DFT results

1. rutile WO2 (P42/mnm), +1% biaxial strain in the (100) plane, other dimensions held: HSE06 hybrid DFT DOS within ~0.2 eV of E_F 0.228 states/eV per atom
2. D019 SnNi3, +1.2% strain applied along the [1-100] axis: r2SCAN meta-GGA DOS within ~0.2 eV of E_F 0.575 states/eV per atom, total energy per atom referenced to zero strain 1.241 meV/atom, longitudinal stress in uniaxial tension (+) or compression (−) 2.603 GPa
3. SrAs2 (P2_1/m, no. 11): GGA-PBEsol DOS within ~0.2 eV of E_F 0.142 states/eV per atom
4. Pb2Fe (I4/mcm, no. 140): HSE06 hybrid DFT DOS within ~0.2 eV of E_F 0.474 states/eV per atom, near-E_F spin polarization -17.44 %, highest spin magnetic moment among all atomic sites 3.215 Bohr magnetons
5. CuV3 (Cmmm, no. 65), same cell size and shape as V3Pd: GGA-PBEsol DOS within ~0.2 eV of E_F 1.113 states/eV per atom, average Fermi velocity 2.634 10⁵ m/s, unscreened plasma energy averaged over polarisation directions 4.867 eV, mean ρ_0 × λ over crystal directions 7.332 10⁻¹⁶ Ω m²
6. Ta2ZrWGe2 (I4mm, no. 107): HSE12s DOS within ~0.2 eV of E_F 0.447 states/eV per atom
7. SnWS2Se2 (P-3m1, no. 164): rVV10+SOC DOS within ~0.2 eV of E_F 0.308 states/eV per atom
8. Y2TiNbGe2 (P-4m2): DFT-LDA DOS within ~0.2 eV of E_F 0.966 states/eV per atom, highest spin magnetic moment among all atomic sites 0.000 Bohr magnetons